DFT results

DFT-PBEsol gives the Ge atom at the Σ3 twist boundary on the (110) plane of bcc Mo (0.84 nm² per solute atom) (remark: the same calculation in r2SCAN missed its lab check) a segregation energy at the most stable site, relative to a substitutional site in bulk Mo (negative = favorable segregation) of -0.16 eV.